DFT results

At the r2SCAN+rVV10 level, the reaction C5H13O2Si* + H2 → C5H14O2Si + H* at a full inhibitor layer of trimethoxy(propyl)silane (bound by Si(nPr)(OMe)3 → SiC5H13O2* + CH2O* + ½ H2; 2.0 per nm²) on bare W(110) (1.48 nm² cell) (remark: this method missed its lab check on layers' densities and losses; a higher saddle may lie on the way; the reference surface relaxed to a lower form) shows a transition-state energy (relative to the separated reactants) of -0.30 eV and a largest barrier from a minimum on the path itself of 0.91 eV. According to r2SCAN+rVV10, the reaction Mo(C6H6)2 → C12H11Mo* + H* (by C-H scission) on clean Mo(110) (slab cell with a surface area of 1.12 nm²) (remark: this method missed its lab check on barriers; a structure isn't fully relaxed; crowded by its periodic images) has a transition-state energy (relative to the separated reactants) of -3.35 eV. At the rev-vdW-DF2 on r2SCAN+rVV10 geometries level, the reaction Si-O + H2 → Si-H + H-O of one molecule with one Si-O bond in amorphous organosilicate dielectric (SiCOH) containing one -CH3 group per silicon atom (simulated as Si$_{22}$C$_{22}$O$_{33}$H$_{66}$) (scissile bond of 1.63 Å chosen to give a low-energy transition structure, attacked Si center bearing 3 O and 1 C, departing O 2-fold coordinated by Si with a bond angle of 132°) (remark: barely checked against measurements; the glass is a bond-switching model; probably about 0.2 eV too low, to judge by coupled cluster on molecules) shows a transition-state energy (relative to the free gas and the empty glass) of 2.35 eV and an activation barrier (from the molecule's lowest state beside the bond) of 2.47 eV. According to ωB97M-V//r2SCAN+rVV10, the reaction HfCl4 → HfCl3* + Cl* at a full inhibitor layer of (dimethylamino)trimethylsilane (bound by SiMe3(NMe2) + H* → SiC3H9* + C2H7N; 3.4 per nm²), less one molecule per cell, on amorphous InGaZnO4 with 6.9 OH per nm² (1.16 nm² cell) (remark: not checked against measurements; from a constrained structure, not a true saddle; one patch of a glass that a learned potential made; the slab has a lower form; the top may be a constrained point on the way into the layer) has a transition-state energy (relative to the separated reactants) of -0.56 eV and a shift of the transition-state energy by the inhibitor (inhibited less uninhibited surface, each at its best site) of 1.38 eV. According to ωB97M-V//r2SCAN+rVV10, the reaction O-H* + MoO2(acac)2 → O-MoO2(acac)* + Hacac (MoO2(acac)2 = bis(acetylacetonato)dioxomolybdenum) on a-TiO$_{2}$ (4.1 OH/nm²) (slab cell with a surface area of 1.46 nm²) (remark: r2SCAN+rVV10 missed its lab check on barriers; a lower path may exist; one patch of a glass that a learned potential made; the saddle may be that of another motion) has a transition-state energy (relative to the separated reactants) of -0.83 eV. At the r2SCAN+rVV10 level, the reaction O-H* + Hf(MeCp)2Me2 → O-Hf(MeCp)2Me* + CH4 (Hf(MeCp)2Me2 = dimethylbis(methylcyclopentadienyl)hafnium) at a full inhibitor layer of (dimethylamino)trimethylsilane (bound by SiMe3(NMe2) + H* → SiC3H9* + C2H7N; 2.8 per nm²) on a-SiO$_{2}$ (4.1 OH/nm²) (slab cell with a surface area of 1.45 nm²) (remark: not checked against measurements; from a constrained structure, not a true saddle; one patch of a glass that a learned potential made; the slab has a lower form) shows a transition-state energy (relative to the separated reactants) of 1.72 eV, an activation barrier (from the adsorbed state) of 2.35 eV and a shift of the transition-state energy by the inhibitor (inhibited less uninhibited surface, each at its best site) of 2.24 eV. At the ωB97M-V//r2SCAN+rVV10 level, the reaction Mo(CO)6 → Mo(CO)5* + CO at a full inhibitor layer of isopropanol (bound by iPrOH + OH* → C3H7O* + H2O; 3.6 per nm²), less one molecule per cell, on a-Al$_{2}$O$_{3}$ (7.2 OH/nm²) (slab cell with a surface area of 1.11 nm²) (remark: not checked against measurements; one patch of a glass that a learned potential made; the slab has a lower form) shows a transition-state energy (relative to the separated reactants) of 0.84 eV, an activation barrier (from the adsorbed state) of 1.61 eV, a reaction energy (from the separated reactants to the adsorbed products) of 0.42 eV and a reaction energy (from the separated reactants to the separated products) of 0.52 eV. According to r2SCAN+rVV10, the reaction B-C + H2 → B-H + H-C of one molecule with one B-C bond in Si$_{28}$B$_{24}$N$_{54}$C$_{8}$H$_{10}$ model of amorphous SiBCN with 8 at.% hydrogen (single typical site: bond length 1.55 Å, B under attack with 2 N and 1 C neighbors, departing C with 2 B and 2 Si neighbors at 99°, 111° and 118° to the bond) (remark: barely checked against measurements; the glass is a bond-switching model; other bonds change too; this glass's gap and easiest reactions may be those of defects; probably about 0.2 eV too low, to judge by coupled cluster on molecules) has a transition-state energy (relative to the free gas and the empty glass) of 2.06 eV and an activation barrier (from the molecule's lowest state beside the bond) of 2.18 eV. At the r2SCAN+rVV10 level, the reaction Ga-O + H2O → Ga-OH + H-O of one molecule with one Ga-O bond in amorphous Ga$_{2}$O$_{3}$ network (for cleavage of one 1.89 Å bond selected for a low transition-state energy, where the attacked Ga has 5 O neighbors and the departing O has 3 Ga neighbors, with angles of 103° and 118° to the bond at that O) (remark: barely checked against measurements; a learned potential made the glass; probably about 0.2 eV too low, to judge by coupled cluster on molecules; the search is unsure in glasses with a metal) shows a transition-state energy (relative to the free gas and the empty glass) of -0.65 eV. At the rev-vdW-DF2//r2SCAN+rVV10 level, the reaction [C6H4N3]* + Ru(EtCp)2 → EtCp* + [C6H4N3]Ru(EtCp) (Ru(EtCp)2 = bis(ethylcyclopentadienyl)ruthenium) at a full inhibitor layer of benzotriazole (bound by benzotriazole + NH2* → C6H4N3* + NH3; 3.4 per nm²), less one molecule per cell, on amorphous Si$_{3}$N$_{4}$ film surface with NH$_{2}$ and NH site densities of 4.3 and 4.3 nm⁻², respectively (slab cell with a surface area of 1.16 nm²) (remark: not checked against measurements; from a constrained structure, not a true saddle; its edge-sharing tetrahedra may be unusually reactive; one patch of a glass that a learned potential made; the slab has a lower form) shows a transition-state energy (relative to the separated reactants) of 4.42 eV and an activation barrier (from the adsorbed state) of 5.36 eV. According to RPBE//r2SCAN+rVV10, the reaction SiH2(g) + Cl* → SiH2Cl* (insertion in a surface bond) at a surface Ge atom next to Si on Cl-passivated Si(001)-(2×1) (lateral cell area of 2.36 nm²) (remark: not checked against measurements; a higher saddle may lie on the way; a lower path may exist; a structure isn't fully relaxed) has a transition-state energy (relative to the separated reactants) of -0.11 eV. According to r2SCAN on r2SCAN+rVV10 geometries, the reaction B-O + NH3 → B-NH2 + H-O of one molecule with one B-O bond in borosilicate glass with a 4:15 molar ratio of boron to silicon (model composition Si$_{30}$B$_{8}$O$_{72}$) (3-bond average, typical sites) (remark: barely checked against measurements; the glass is a bond-switching model; probably about 0.2 eV too low, to judge by coupled cluster on molecules) has a transition-state energy (relative to the free gas and the empty glass) of 1.00 eV. According to r2SCAN on r2SCAN+rVV10 geometries, the reaction Hf-O + H2O → Hf-OH + H-O of one molecule with one Hf-O bond in amorphous HfO$_{2}$ network (one typical site: 2.21 Å bond, attacked Hf with 6 O neighbors, leaving O with 4 Hf neighbors, angles to the bond 92°, 97° and 121°) (remark: barely checked against measurements; a learned potential made the glass; other bonds change too; probably about 0.2 eV too low, to judge by coupled cluster on molecules; the search is unsure in glasses with a metal) has a transition-state energy (relative to the free gas and the empty glass) of 1.65 eV and an activation barrier (from the molecule's lowest state beside the bond) of 0.46 eV. At the r2SCAN+rVV10 level, the reaction [C5H4N]* + Ru(EtCp)2 → EtCp* + [C5H4N]Ru(EtCp)* (Ru(EtCp)2 = bis(ethylcyclopentadienyl)ruthenium) at a full inhibitor layer of pyridine (bound by pyridine → C5H4N* + ½ H2; 4.7 per nm²), less one molecule per cell, on clean Cu(111) (slab cell with a surface area of 1.48 nm²) (remark: not checked against measurements; from a constrained structure, not a true saddle) shows a transition-state energy (relative to the separated reactants) of 4.15 eV and an activation barrier (from the adsorbed state) of 5.05 eV. At the r2SCAN on r2SCAN+rVV10 geometries level, the reaction Si-N + H2 → Si-H + H-N of one molecule with one Si-N bond in amorphous Si$_{2}$N$_{2}$O network (3-bond average, typical sites) (remark: barely checked against measurements; a learned potential made the glass; probably about 0.2 eV too low, to judge by coupled cluster on molecules; at some sites the attacked bond doesn't fully break) shows a transition-state energy (relative to the free gas and the empty glass) of 2.95 eV and an activation barrier (from the molecule's lowest state beside the bond) of 2.28 eV. According to rev-vdW-DF2//r2SCAN+rVV10, the reaction O-H* + MoCl5 → O-MoCl4* + HCl at a full inhibitor layer of 3-hexyne (bound by hexyne + H* → C6H11*; 2.7 per nm²), less one molecule per cell, on amorphous MoO3 with 4.1 OH per nm² (a model of molybdenum's native oxide) (1.46 nm² cell) (remark: not checked against measurements; from a constrained structure, not a true saddle; one patch of a glass that a learned potential made; the constraint may raise the top; the products lie above the transition state) has a transition-state energy (relative to the separated reactants) of -0.34 eV and a shift of the transition-state energy by the inhibitor (inhibited less uninhibited surface, each at its best site) of -0.12 eV.